Mg2LiCsTe3 [P222_1], antimony-on-tellurium substitution by r²SCAN+rVV10, against HSE06's band edges → dopant acceptor ionization energy EA − EV 0.89 eV, distance of the deepest charge transition level from the closer band edge 0.89 eV
La3Bi5O8I8 [P4mm], Pb on Bi's site by r²SCAN+rVV10, against HSE06's band edges → dopant acceptor ionization energy EA − EV 0.47 eV, distance of the deepest charge transition level from the closer band edge 0.47 eV
chalcopyrite AlCuS2, beryllium-on-aluminum substitution by r²SCAN+rVV10, against HSE06's band edges → dopant acceptor ionization energy EA − EV 0.12 eV, distance of the deepest charge transition level from the closer band edge 0.12 eV
NdAlO3 [R-3c], Be on Al's site by r²SCAN, against HSE06's band edges (remark: 4f levels left out) → dopant acceptor ionization energy EA − EV 0.95 eV, distance of the deepest charge transition level from the closer band edge 0.95 eV
TaOI3 [C2/m], zirconium-on-tantalum substitution by r²SCAN+rVV10, against HSE06's band edges → dopant acceptor ionization energy EA − EV 0.09 eV, distance of the deepest charge transition level from the closer band edge 0.09 eV
Al4ZnAs2Se4 [C222], beryllium-on-aluminum substitution by r²SCAN+rVV10, against HSE06's band edges → dopant acceptor ionization energy EA − EV 0.55 eV, distance of the deepest charge transition level from the closer band edge 0.55 eV
HfGa2ZnN4 [Pmn2_1], magnesium-on-gallium substitution by r²SCAN, against HSE06's band edges → dopant acceptor ionization energy EA − EV 0.48 eV, distance of the deepest charge transition level from the closer band edge 0.48 eV
Zr3TiSn4O12 [R-3], N on O's site by r²SCAN+rVV10, against HSE06's band edges → dopant acceptor ionization energy EA − EV 0.27 eV, distance of the deepest charge transition level from the closer band edge 0.27 eV